Calculated properties

[rVV10] monoclinic TiZrVTe6 [No. 8], with the lattice vectors of HfZrVTe6: near-Fermi-level density of states (DOS, window half-width ≈ 0.2 eV) = 0.640 states/eV per atom, spin polarization around the Fermi energy = 61.74 %, largest on-site spin moment = 1.632 μB
[BEEF-vdW] rhombohedral RuPt2AgCu4 [No. 166]: near-Fermi-level density of states (DOS, window half-width ≈ 0.2 eV) = 0.639 states/eV per atom, spin polarization around the Fermi energy = -44.15 %, largest on-site spin moment = 1.489 μB
[r²SCAN+rVV10] BaBiF6 [R-3m], at 8 GPa: near-Fermi-level density of states (DOS, window half-width ≈ 0.2 eV) = 0.388 states/eV per atom
[DFT (LDA)] MnRhCoGe [F-43m]: near-Fermi-level density of states (DOS, window half-width ≈ 0.2 eV) = 0.406 states/eV per atom, mean carrier speed at the Fermi energy = 4.414 10⁵ m/s, spin polarization around the Fermi energy = 27.32 %, largest on-site spin moment = 3.148 μB
[DFT (r2SCAN)] B2 YZn: near-Fermi-level density of states (DOS, window half-width ≈ 0.2 eV) = 0.895 states/eV per atom, mean carrier speed at the Fermi energy = 3.903 10⁵ m/s
[hybrid DFT (HSE06)] cubic Pd3Sn [No. 225], with the lattice vectors of Ni3Sn: near-Fermi-level density of states (DOS, window half-width ≈ 0.2 eV) = 0.250 states/eV per atom, mean carrier speed at the Fermi energy = 13.14 10⁵ m/s
[DFT (PBEsol)] monoclinic NaRuO3 [No. 11]: near-Fermi-level density of states (DOS, window half-width ≈ 0.2 eV) = 0.545 states/eV per atom, largest on-site spin moment = 0.538 μB
[DFT (r2SCAN)] monoclinic Hf2CoAl4 [No. 8], with the lattice vectors of Ti2CoAl4: near-Fermi-level density of states (DOS, window half-width ≈ 0.2 eV) = 0.583 states/eV per atom
[SCAN] D03 Cu3Al, uniaxial [111] strain of +1%, laterally clamped: near-Fermi-level density of states (DOS, window half-width ≈ 0.2 eV) = 0.257 states/eV per atom, mean carrier speed at the Fermi energy = 12.20 10⁵ m/s
[r²SCAN+rVV10] LaGa2 [Fd-3m]: near-Fermi-level density of states (DOS, window half-width ≈ 0.2 eV) = 0.512 states/eV per atom
[HSEsol] rhombohedral NbMo2Ni [No. 166]: near-Fermi-level density of states (DOS, window half-width ≈ 0.2 eV) = 0.678 states/eV per atom, mean carrier speed at the Fermi energy = 5.202 10⁵ m/s
[r²SCAN+SOC] hexagonal TaMoSi [No. 189]: near-Fermi-level density of states (DOS, window half-width ≈ 0.2 eV) = 0.328 states/eV per atom
[DFT (r2SCAN)] tetragonal Ba2Pt3CuSn4 [No. 115]: near-Fermi-level density of states (DOS, window half-width ≈ 0.2 eV) = 0.474 states/eV per atom
[BEEF-vdW] NiAs-type IrSn, -1.5% equibiaxial strain in (11-20): near-Fermi-level density of states (DOS, window half-width ≈ 0.2 eV) = 0.428 states/eV per atom, mean carrier speed at the Fermi energy = 7.180 10⁵ m/s, E(ε) − E(0) = 5.923 meV atom⁻¹, half-trace of the in-plane stress tensor (compression negative) = -3.010 GPa
[DFT (r2SCAN)] rhombohedral ScPd2Ga4 [No. 166]: near-Fermi-level density of states (DOS, window half-width ≈ 0.2 eV) = 0.321 states/eV per atom, Voigt–Reuss–Hill shear modulus = 34.77 GPa, polycrystalline Young's modulus (Hill) = 94.62 GPa, single-crystal elastic constant C11 = 181.5 GPa, single-crystal elastic constant C12 = 97.92 GPa, single-crystal elastic constant C13 = 76.37 GPa
[DFT (r2SCAN)] cubic Ti3Sn [No. 221], applied [110]–[001] shear of +2.25%: near-Fermi-level density of states (DOS, window half-width ≈ 0.2 eV) = 1.223 states/eV per atom, E(ε) − E(0) = 2.786 meV atom⁻¹, stress in shear = 2.192 GPa
[SCAN] hexagonal NbB2 [No. 191], with the lattice vectors of WB2: near-Fermi-level density of states (DOS, window half-width ≈ 0.2 eV) = 0.321 states/eV per atom, mean carrier speed at the Fermi energy = 9.061 10⁵ m/s
[BEEF-vdW] Ti8Rh [I4/mmm]: near-Fermi-level density of states (DOS, window half-width ≈ 0.2 eV) = 1.822 states/eV per atom
[GFN1-xTB (tight binding)] rhombohedral Ti2Se3 [No. 166]: near-Fermi-level density of states (DOS, window half-width ≈ 0.2 eV) = 4.699 states/eV per atom
[hybrid DFT (HSE06)] SrMoO3 [Imma] (remark: doubtful): near-Fermi-level density of states (DOS, window half-width ≈ 0.2 eV) = 0.344 states/eV per atom
[rMS-RPBEl] RuIrNi3Al5 [P4mm]: near-Fermi-level density of states (DOS, window half-width ≈ 0.2 eV) = 0.433 states/eV per atom
[HISS] rhombohedral PtNi2Ge4 [No. 166]: near-Fermi-level density of states (DOS, window half-width ≈ 0.2 eV) = 0.231 states/eV per atom
[SOGGA] orthorhombic TaV2 [No. 65], uniaxial [100] strain of +1.6%, laterally clamped: near-Fermi-level density of states (DOS, window half-width ≈ 0.2 eV) = 1.635 states/eV per atom
[DFT (PBEsol)] hexagonal Ti6Bi2P [No. 189]: near-Fermi-level density of states (DOS, window half-width ≈ 0.2 eV) = 0.929 states/eV per atom